[rev-vdW-DF2] dissociation step *W(CH2)(CH3) → *W(CH3) + *CH2 on the (110) facet of W (remark: this method missed its lab check): activation barrier from the adsorbed reactant = 0.59 eV
[r2SCAN+rVV10//rev-vdW-DF2] RhCl(CO)2* → RhCl(CO)* + CO* on NH-precovered Rh(111) (4.0 NH/nm²), supercell area of 1.01 nm² (remark: the same calculation in rev-vdW-DF2 missed its lab check on clean surfaces' barriers; the barrier may be too high, as the path starts above the reactants' lowest state; the layer rearranges into a higher form than its reference, and a lower one may exist; the saddle is mainly another motion than the bond's breaking; the slab's lower magnetic state isn't used): activation barrier from the adsorbed reactant = 0.41 eV, energy of the transition state relative to the gas-phase reactant = -3.54 eV, energy of the transition state less that on the clean surface, both relative to the gas = 0.28 eV
[RPBE//rev-vdW-DF2] the reaction MoF6* → MoF5* + F* on Mo(110) precovered with 5.3 H per nm², 1.12 nm² cell (remark: DFT didn't follow the whole path; the saddle is mainly another motion than the bond's breaking; further bonds break past the saddle): activation barrier from the adsorbed reactant = 0.78 eV
[r2SCAN+rVV10//rev-vdW-DF2] decomposition of the PF adsorbate to F and P adatoms on mixed Al/Co-terminated CoAl(110) (remark: the same calculation in rev-vdW-DF2 missed its lab check; the saddle is mainly another motion than the bond's breaking; the slab's lower magnetic state isn't used): activation barrier from the adsorbed reactant = 0.34 eV
[RPBE//rev-vdW-DF2] Ti(CH2)Cl3(ads) → TiCl3(ads) + CH2(ads) on C49-TiSi2(021) (Si termination, a < c < b): activation barrier from the adsorbed reactant = 0.29 eV
[RPBE//rev-vdW-DF2] bond cleavage in H2O* yielding OH* and H* on the Mo/N-terminated (001) facet of β-phase Mo2N: activation barrier from the adsorbed reactant = 0.66 eV, energy of the transition state relative to the gas-phase reactant = 0.31 eV
[rev-vdW-DF2] elementary step cyclo[CCH(O)CH2CH2CCHCH2CH2]* → cyclo[CCH(O)CH2CH2CCHCH2CH]* + H* on the Ir(111) surface (remark: this method missed its lab check): activation barrier from the adsorbed reactant = 0.16 eV
[optB88-vdW//rev-vdW-DF2] SiCl3F* ⟶ SiCl3* + F* at the Ni-terminated (100) facet of δ-phase Ni2Si (lattice constants b < a < c) (remark: the same calculation in rev-vdW-DF2 missed its lab check; only an estimate, as no saddle converged): activation barrier from the adsorbed reactant = 1.03 eV, energy of the transition state relative to the gas-phase reactant = 0.10 eV
[rev-vdW-DF2] elementary step cyclo[C(CHC)CH(O)CHCCHCH]* → cyclo[C(CHC)CH(O)CHCCCH]* + H* on the Ru(10-11) surface (remark: this method missed its lab check): activation barrier from the adsorbed reactant = 0.71 eV
[RPBE//rev-vdW-DF2] dissociation of adsorbed CH3CH(CH2)CH3 into adsorbed CH3C(CH2)CH3 and an adsorbed H atom on Al-terminated γ-TiAl(110): activation barrier from the adsorbed reactant = 1.19 eV
[optB88-vdW//rev-vdW-DF2] the reaction SiH2* → SiH* + H* on Ru/Si-terminated CsCl-type RuSi(110) (remark: the same calculation in rev-vdW-DF2 missed its lab check): activation barrier from the adsorbed reactant = 0.55 eV
[RPBE//rev-vdW-DF2] SiCl2CH3* ⟶ SiClCH3* + Cl* at the Si-terminated (011) facet of IrSi (lattice constants b < a < c): activation barrier from the adsorbed reactant = 0.05 eV